Compound; Symmetry; System; measured; Method; Remark; Result
CdRbP; P6₃/mmc, No. 194; -; -; r2SCAN; -; "density 4.209 g/cm³; mean distance to the nearest neighbour 2.931 Å; lattice constant a 4.417 Å; lattice constant c 10.69 Å; mean distance from the Rb site to its 12 nearest neighbours 3.694 Å"
CsN₃; R3̄m, No. 166; -; -; evGW0@r2SCAN; -; computed smallest direct gap 7.056 eV
N; P6₃/mmc, No. 194; +4.5% [112̄0] uniaxial strain; -; rev-vdW-DF2; doubtful: two programs disagree under rev-vdW-DF2; volume 22.3 Å³/atom
W₂ZrSSe₅; P3m1, No. 156; -; -; r2SCAN+rVV10; -; volume 21.6 Å³/atom
AlIn₂P₂As; Cm, No. 8; -; -; r2SCAN; -; computed smallest direct gap 1.304 eV
TaSbV₂O₁₀; Amm2, No. 38; -; -; PBEsol+U; doubtful; mean electron mass 2.44 m_e
L12 InPt₃; Pm3̄m, No. 221; -; a = 3.99 Å (Cu3Au type), density 18.33 g/cm³ (yixunite, given as specific gravity); r2SCAN; -; "lattice constant a 4.014 Å; density 17.97 g/cm³; mean distance to the nearest neighbour 2.838 Å; shortest distance from In to its first shell of neighbours 2.838 Å; longest distance from In to its first shell of neighbours 2.838 Å"
SnCdGe₂O₆; R3, No. 146; -; -; LDA; doubtful: it relaxed to a cell whose proportions differ from the given one's by over 8%; energy of formation -1.75 eV/atom